Computed values

When the gas-phase dissociative ionization e⁻ + WOCl4(AsH3) → WOCl4 + AsH3⁺ + 2 e⁻ is calculated with PBE0-D3(BJ)//ωB97X-D3(BJ) (remark: not checked against measurements), the thermochemical threshold energy at 0 K is 10.07 eV.